With HISS, we obtain for a dangling bond on an O atom bonded to one Si, near the interface between SiO₂ and Si(111), model 2 (depth in a-SiO₂ = 0.7 Å, relative to interface 2) (remark: one site in one model; shallow levels aren't counted) a preferred charge state for a Fermi level at the Si valence-band edge of 0.00 e and a q(E_F = E_C), Si of -1 e.